RPBE on rescaled r2SCAN geometries run on Nb in Im3̄m, free-standing (110) slab, 0.7 nm thick,, 3 atomic planes, ordered array of 6.4 O adatoms per nm² on the upper surface, at 300 K, current flow in the [11̄1̄] direction (remark: not checked against measurements) finished: Sharvin conductance per unit width = 8.48 G₀/nm, ballistic conductance per unit area = 0.927 ×10¹⁵ S/m², area-normalized ballistic conductance relative to bulk = 0.505, conductivity relative to bulk at the same constant relaxation time = 0.272, ballistic conductance normalized to the clean-film value in the same crystallographic direction = 0.651
RPBE on rescaled r2SCAN geometries run on TaN in P6̄m2, free-standing (0001) slab, 1.3 nm thick,, 9 atomic planes, Ta termination on each side, ordered O adsorption on the top surface at 6.7 atoms nm⁻², [11̄00] transport at 300 K (remark: not checked against measurements; a slightly lower magnetic state may exist) finished: Sharvin conductance per unit width = 7.67 G₀/nm, ballistic conductance per unit area = 0.453 ×10¹⁵ S/m², area-normalized ballistic conductance relative to bulk = 11.0, conductivity relative to bulk at the same constant relaxation time = 10.0
r2SCAN meta-GGA run on WC in P6̄m2, free-standing (0001) slab, 0.71 nm thick,, 5 atomic planes, W termination on each side, ordered N adsorption on the top surface at 6.8 atoms nm⁻², [11̄00] transport at 300 K (remark: not checked against measurements) finished: Sharvin conductance per width G_Sh/W at a Fermi-level offset of -0.2 eV = 6.29 G₀/nm, Sharvin conductance per width G_Sh/W at a Fermi-level offset of -0.1 eV = 6.47 G₀/nm, Sharvin conductance per width G_Sh/W at a Fermi-level offset of +0.1 eV = 5.14 G₀/nm, Sharvin conductance per width G_Sh/W at a Fermi-level offset of +0.2 eV = 3.97 G₀/nm
RPBE on rescaled PBEsol geometries run on Pt in Fm-3m, free-standing 1.13 nm thick (111) film, 5 atomic layers, with 7.5 H atoms/nm² adsorbed in an ordered layer on the top face, 300 K, current along [10-1] (remark: not checked against measurements) finished: Sharvin conductance per width G_Sh/W at a Fermi-level offset of -0.2 eV = 23.4 G₀/nm, Sharvin conductance per width G_Sh/W at a Fermi-level offset of -0.1 eV = 25.5 G₀/nm, Sharvin conductance per width G_Sh/W at a Fermi-level offset of +0.1 eV = 18.5 G₀/nm, Sharvin conductance per width G_Sh/W at a Fermi-level offset of +0.2 eV = 16.5 G₀/nm